DFT results

When the (100) hafnium zirconate surface (space group Pmmn) (5.4-Å-thick slab) is calculated with GGA-PBE, the ionisation energy is 4.7 eV.

When molybdic oxide-II is calculated with HSE, the calculated largest spacing between adjacent energy levels near the Fermi level is 3.281 eV and the calculated highest occupied to lowest unoccupied eigenvalue gap is 3.281 eV. In experiments on MoO3 (Pnma), the optical gap is 3.05 eV.

When the (010) surface of brookite (titania) (9.2-Å-thick slab) is calculated with LDA, the calculated band gap is 2.5 eV. As measured, bulk TiO2 (brookite, Pbca) has a band gap of 3.2 eV.

When a neutral vacancy on the selenium sublattice (V_Se) (4-fold site) in GaTa4Se8 (gallium tantalum selenide) (space group F-43m) (simulation box of 26 atoms) is calculated with r²SCAN, the average outward displacement of the defect's nearest neighbors is -0.059 Å and the maximum host-atom displacement is 0.666 Å.

We ran GGA-PBE on the (11-20) AlInAsSb surface (space group R3m) (8.7-Å-thick slab) and found that its calculated band gap is 0.9 eV.

We ran GGA-PBEsol on antimony substituting for germanium (Sb_Ge) in ThNi2Ge2 (thorium nickel germanide) (space group I4/mmm) (+0.75% biaxial strain in the (001) plane (indexed on the ordered cell), 5.56% Sb doping) and found that its density of electronic states g(E) within roughly 0.4 eV on either side of the Fermi level is 0.625 states/eV per atom.

When NbGeCSi (space group P3m1) is calculated with GGA-PBEsol, the calculated band gap is 0.0 eV.

We ran GGA-PBEsol on arsenic substituting for silicon (As_Si) in SiGe (space group Iba2) (As doping level: 6.25%) and found that its lattice parameter along the a axis is 6.783 Å, its lattice parameter b is 6.786 Å, its cell length c is 6.789 Å, its mean distance between the dopant and its 4 nearest neighbours is 2.496 Å and its change in average atomic volume is 0.706 %.